[r²SCAN+rVV10] single Ge atom adsorbed on the H-passivated Si(100)-2×1 surface with one H per dimer atom: distance to the nearest H atom (at the easiest hop's saddle) = 1.75 Å, height above the clean surface's outermost atom (at the easiest hop's saddle) = 0.22 Å, Bader charge (at the easiest hop's saddle) = 0.13 e, magnitude of its Hirshfeld spin moment (at the easiest hop's saddle) = 0.00 μB
[r²SCAN+rVV10] single Zn adatom on α-quartz SiO2(0001) with 9.7 geminal silanols per nm²: distance to the nearest H atom (at the easiest hop's saddle) = 3.33 Å, height above the clean surface's outermost atom (at the easiest hop's saddle) = 2.98 Å, Bader charge (at the easiest hop's saddle) = 0.02 e, magnitude of its Hirshfeld spin moment (at the easiest hop's saddle) = 0.00 μB